Calculations on gaseous TaOBr (name: bromooxotantalum) with PBE0-D3(BJ)//ωB97X-D3(BJ) (remark: the singlet is spin-contaminated, so the true gap may differ much; a ground state's spin is unsure) yield a ΔE_elec(singlet − triplet) of 0.06 eV. Calculations on InAs (F-43m) with 6.25% of the As atoms replaced by Si (1.1×10²¹ cm⁻³) (neutral dopants in a periodic supercell, lattice constants fixed at the undoped r2SCAN+rVV10 values, without SOC) with HSE06 on r2SCAN geometries (remark: this method missed its lab check) yield an optical bandgap increase with EF lowered rigidly in the undoped host bands to give the same hole count of 0.592 eV, a Drude effective mass for an equal density of holes in the rigid bands of the undoped host of 0.477 m_0 and an unscreened plasma frequency ħω_p (rigid-band model of the undoped host, same hole density) of 1.79 eV.